In2SeS (P-3m1), two-dimensional structure, 2 layers / PBE+D3(BJ) / E_vac − E_VBM: 6.0 eV
wurtzite InSb(11-20), 9.1 Å film / LDA / E_vac − E_VBM: 5.0 eV; vs expt.: InSb (F-43m): ionisation energy = 4.8 eV (sum of gap and electron affinity)
Rb4HCl3(110) (P4/mmm), 6.5 Å film / HSE06@PBE / E_vac − E_VBM: 4.7 eV
AlTaO4 (I41md), (110) surface, 6.9 Å film / LDA / E_vac − E_VBM: 8.2 eV
SnSSe (C2/m), two-dimensional structure, 2 layers / r2SCAN / E_vac − E_VBM: 6.4 eV
lanthanum yttrium oxide (LaYO3) (P3m1), (11-20)-oriented surface, 5.7 Å film / PBE / E_vac − E_VBM: 3.8 eV
orthorhombic MgSiN2 (Pna21), (010) surface, 6.5 Å film / LDA / E_vac − E_VBM: 5.8 eV
rock-salt PbSe (Fm-3m), (110) surface, 4.4 Å film / PBE / E_vac − E_VBM: 4.8 eV